Computed values

| compound | space group | theory | remark | ΔHf [eV per atom] |
|---|---|---|---|---|
| CuAu-I ordered In0.5Ga0.5As | P-4m2, No. 115 | PBE+D3(BJ) | doubtful: it includes the strain energy of another functional's geometry | -0.22 |